## LiV3O6 [P1]
r2SCAN+U results
theoretical least direct gap: 1.06 eV

## orthorhombic CaMo2O4 [Pnma]
r2SCAN+U results
theoretical least direct gap: 3.38 eV